DFT results

When HfZrMo2O8 (#10) is calculated with PBE, the calculated VBM–CBM gap is 0.70 eV.